Simulation summary

Calculations on the elementary step CH₃CH₂I* → CH₂CH₂I* + H* on I-covered Ru(0001) with 4.9 preadsorbed I atoms per nm² (simulation cell of 1.02 nm² in the surface plane) with harmonic transition-state theory on RPBE//rev-vdW-DF2 yield a log10 of the reactive uptake coefficient at 300 °C, excluding site blocking by the layer of -21.4. Calculations on the decomposition of CH₃CH(CH₃)OH* to CH₃CH(CH₂)OH* + H* on the (110) surface of molybdenum precovered with ethylbenzene at 1.7 molecules per square nanometer (1.75 nm² cell, PhEt: ethylbenzene) with harmonic transition-state theory on RPBE//rev-vdW-DF2 (remark: the search may have missed a lower arrangement of the layer; any barrier to entering the layer is left out; may be too fast, as any rise to the separated fragments isn't counted) yield a log10 of the reactive uptake coefficient at 300 °C, excluding site blocking by the layer of -13.5.